DFT results

Compound; Space group; Theory; Result
HfVAt6; P-31m, trigonal; r2SCAN+rVV10; "mean Bader charge (Hf) 1.88 e; mean Bader charge (V) 1.11 e; mean Bader charge (At) -0.50 e"
Mg3Ag12Al; P4/mmm, tetragonal; r2SCAN meta-GGA; "mean Bader charge (Mg) 1.57 e; mean Bader charge (Ag) -0.47 e; mean Bader charge (Al) 0.98 e"
TbReB4; Pbam, orthorhombic; r2SCAN meta-GGA; "mean Bader charge (Tb) 1.66 e; mean Bader charge (Re) 0.35 e; mean Bader charge (B) -0.50 e"
ScNi4Cu8; I4/mmm, tetragonal; r2SCAN meta-GGA; "mean Bader charge (Sc) 1.71 e; mean Bader charge (Ni) -0.25 e; mean Bader charge (Cu) -0.09 e"
BaIr4In2Sn4; I-42m, tetragonal; r2SCAN meta-GGA; "mean Bader charge (Ba) 1.23 e; mean Bader charge (Ir) -1.14 e; mean Bader charge (In) 0.58 e; mean Bader charge (Sn) 0.55 e"
Ti2RhAl3; P63/mmc, hexagonal; r2SCAN meta-GGA; "mean Bader charge (Ti) 1.16 e; mean Bader charge (Rh) -3.91 e; mean Bader charge (Al) 0.53 e"
SrGa2Si2; P-3m1, trigonal; r2SCAN meta-GGA; "mean Bader charge (Sr) 1.36 e; mean Bader charge (Ga) 0.22 e; mean Bader charge (Si) -0.90 e"
SrLaY2Fe; P4/mmm, tetragonal; r2SCAN meta-GGA; "mean Bader charge (Sr) 0.99 e; mean Bader charge (La) 0.54 e; mean Bader charge (Y) 0.59 e; mean Bader charge (Fe) -2.72 e"
TaRu3; P-6m2, hexagonal; r2SCAN meta-GGA; "mean Bader charge (Ta) 0.64 e; mean Bader charge (Ru) -0.21 e"
MnSn2Se3; Pnma, orthorhombic; r2SCAN+rVV10; "mean Bader charge (Mn) 1.08 e; mean Bader charge (Sn) 0.93 e; mean Bader charge (Se) -0.98 e"
RbTlSnCl6; P-31c; r2SCAN+rVV10; "mean Bader charge (Rb) 0.89 e; mean Bader charge (Tl) 0.80 e; mean Bader charge (Sn) 2.14 e; mean Bader charge (Cl) -0.64 e"
Zr2NbTe4; C2/m, monoclinic; r2SCAN+rVV10; "mean Bader charge (Zr) 1.53 e; mean Bader charge (Nb) 1.04 e; mean Bader charge (Te) -1.03 e"
hexagonal plutonium trihydride; P63/mmc, hexagonal; r2SCAN meta-GGA; "mean Bader charge (Pu) 1.77 e; mean Bader charge (H) -0.59 e"
WMo3Te2Se2S4; P3m1; r2SCAN+rVV10; "mean Bader charge (W) 1.49 e; mean Bader charge (Mo) 0.99 e; mean Bader charge (Te) -0.27 e; mean Bader charge (Se) -0.53 e; mean Bader charge (S) -0.72 e"
Cd2OTe; I-42d, tetragonal; r2SCAN meta-GGA; "mean Bader charge (Cd) 0.93 e; mean Bader charge (O) -1.19 e; mean Bader charge (Te) -0.66 e"
MgInGa; F-43m, cubic; r2SCAN meta-GGA; "mean Bader charge (Mg) 1.53 e; mean Bader charge (In) -0.23 e; mean Bader charge (Ga) -1.31 e"
sodium gadolinium sulfide; R-3m, rhombohedral; r2SCAN meta-GGA; "mean Bader charge (Na) 0.87 e; mean Bader charge (Gd) 1.93 e; mean Bader charge (S) -1.40 e"
Ca2Ru3Ir2B4; Fmmm; r2SCAN meta-GGA; "mean Bader charge (Ca) 1.41 e; mean Bader charge (Ru) -0.36 e; mean Bader charge (Ir) -0.58 e; mean Bader charge (B) -0.15 e"
Rb2Pb2Se2S; C2/m, monoclinic; r2SCAN+rVV10; "mean Bader charge (Rb) 0.80 e; mean Bader charge (Pb) 0.82 e; mean Bader charge (Se) -1.02 e; mean Bader charge (S) -1.21 e"
La2TiPd9; P4/mmm, tetragonal; r2SCAN meta-GGA; "mean Bader charge (La) 1.45 e; mean Bader charge (Ti) 1.58 e; mean Bader charge (Pd) -0.50 e"
Ni3OF5; Pm, monoclinic; r2SCAN+U; "mean Bader charge (Ni) 1.51 e; mean Bader charge (O) -0.77 e; mean Bader charge (F) -0.75 e"
Cu3Nb2O8; P-1, triclinic; r2SCAN meta-GGA; "mean Bader charge (Cu) 1.25 e; mean Bader charge (Nb) 2.82 e; mean Bader charge (O) -1.17 e"
RbK2BiCl6; R3, rhombohedral; r2SCAN+rVV10; "mean Bader charge (Rb) 0.87 e; mean Bader charge (K) 0.87 e; mean Bader charge (Bi) 1.77 e; mean Bader charge (Cl) -0.73 e"
Ag3NiBr8; C2/m, monoclinic; r2SCAN+U+rVV10; "mean Bader charge (Ag) 0.64 e; mean Bader charge (Ni) 1.02 e; mean Bader charge (Br) -0.37 e"